- beta-carborundum, Fe at the C position, relaxation time approximation at 300 K, 1 × 10²⁰ defects per cm³ in the +2 charge state, 2 unpaired spins each, iron displaced to an interstitial-like position next to its vacated site, excluding scattering by free carriers: PBEsol (partly with r²SCAN force constants) + T-matrix and Boltzmann transport (remark: the same calculation in r2SCAN missed its lab check on dopants that give free carriers; the defect's scattering is probably a little low; leaves out scattering by the defect's spin or reorientation; may not be converged in the phonon mesh; from a small supercell, whose images affect the defect strongly; rough, as it relaxed to another structure than r2SCAN's; that move may be an artifact of one k-point; rough, as its distortion may be an artifact of one k-point; sensitive to a small gap between the defect's levels) frequency up to which the spectral thermal conductivity integrates to 50% of κ_lat 1.8 THz, phonon mean free path at 50% cumulative thermal conductivity 2900 nm